Simulation summary

The (100) surface of Co1 Fe2 Ni2 Pd1 [C2/m] (15.1 Å film) was studied in PBEsol, where its magnetic moment equals 1.48 μB/atom. Within HSE06, the (110) surface of NaBa2RuO6 [Fm-3m] (8.7 Å film) (remark: doubtful) is found to have an E_vac − E_CBM of 5.29 eV. Within PBEsol, the neutral Sb vacancy (next to 1 Al and 3 Ga) in ordered In0.2Ga0.6Al0.2Sb [P1] (30-atom cell, from the pure elements) (remark: doubtful) is found to have a ΔEf of 2.93 eV. Within PET-OMat-S (machine-learned potential), Co1 Nb2 Rh1 [P4/mmm] is found to have an E_f of -0.22 eV atom⁻¹. The (001) surface of Ni4 Ru1 [Immm] (18.6 Å film) was studied in SevenNet-0 (machine-learned potential), where its γ_surf equals 2.15 J/m². The (010) surface of In2 Sc3 Se6 [C2/m] (5.8 Å film) was studied in HSEsol, where its N(E) within ~0.2 eV of EF equals 0.666 states/eV per atom. Within r2SCAN, the (110) surface of Al1 Cu1 Ni1 Zr1 [F-43m] (4.3 Å film) is found to have an average nearest-neighbor distance of 2.445 Å, a slab thickness d between the centres of the outermost atoms of 2.456 Å and a minimum atomic pair distance r_min of 2.415 Å. Within PBEsol, ordered HfAs0.5P0.5 [P63/mmc] (remark: without LO-TO splitting) is found to have a top zone-centre optical mode of 390 cm^-1.